DFT results

HSE06 with spin-orbit coupling gives zinc-blende GaAs [F-43m] an Eg^dir − Eg (HSE06+SOC) of 0.00 eV. HSE06 with spin-orbit coupling gives antifluorite Li2Te [Fm-3m] an Eg^dir − Eg (HSE06+SOC) of 0.87 eV and a valley splitting Δv of the valence band edge at the HSE06 level of 0.000 meV.